PBEsol gives orthorhombic ordered Cs₀.₅K₀.₅PbBr₃ (Amm2, #38) (remark: doubtful: the cell and its end members may not have kept one structure) an energy relative to the composition-weighted average of CsPbBr₃ and KPbBr₃ in their Amm2 forms of 2.724 meV per atom.